DFT results

- Ti8C3P2N3 (P-3m1), S substituting for P, 25% S: PBEsol DOS within ~0.4 eV of EF 0.323 states/eV per atom
- Sc3Ni4Ge4 (Immm, no. 71), neutral vacancy on the Sc sublattice (6-fold site), cell size N_atoms = 33: PBEsol (remark: doubtful: the average over energy may be far from the value at the Fermi level itself, and can even change the other way) DOS within ~0.4 eV of EF 0.551 states/eV per atom